* AlGa2B3N3As3 (P-62m): PBEsol+D3(BJ) (remark: doubtful: the cell and its end members may not have kept one structure) mixing energy relative to GaBNAs and AlBNAs in the P-6m2 structure -4.864 meV per atom
* CoRuSi2(001) (No. 4), 13.7 Å thick: PBE (remark: doubtful: it includes the strain energy of another functional's geometry) surface energy per unit area 1.90 J/m2